Compound; Case; Method; Mean in-plane Young's modulus of the sheet [N/m]
InGaSe2; sheet; DFT (r2SCAN); 62.60
MoS2; sheet; DFT (r2SCAN); 130.3
SnSSe; free-standing 2D crystal; SevenNet-0 (machine-learned potential); 39.25
PtS2; sheet; PET-OMAD-S (machine-learned potential); 66.28
CdSnO2 (cadmium tin oxide); free-standing 2D crystal; DFT (LDA); 20.74
AlBAs2; free-standing 2D crystal; DFT (PBE); 71.60
In2Sb2STe5; sheet; DFT (PBE); 47.31
HfSSe; free-standing 2D crystal; DFT (PBE); 71.57
HfTe2; sheet; PET-OMat-S (machine-learned potential); 39.16
HfSeTe; free-standing 2D crystal; DFT (PBE); 54.59
VSe2; sheet; MACE-MPA-0 (machine-learned potential); 75.07
SnSb2Se2Te2; free-standing 2D crystal; DFT (PBE); 79.45
BSb (boron antimonide); free-standing 2D crystal; PET-MAD-S 1.6+D3(BJ) (machine-learned potential); 92.98
LiSbBr4; free-standing 2D crystal; PET-MAD-S 1.6 (machine-learned potential); 19.22
CdBi2Se4 (cadmium bismuth selenide); free-standing 2D crystal; DFT (PBEsol); 82.47
BaBi2Te4 (barium bismuth telluride); free-standing 2D crystal; DFT (r2SCAN); 62.39